CaClFeO2 [C2/m, #12] was studied in r²SCAN, where its calculated band gap equals 1.7 eV.
Ba2Sn [Fm-3m] was studied in r²SCAN+rVV10, where its calculated band gap equals 0.3 eV.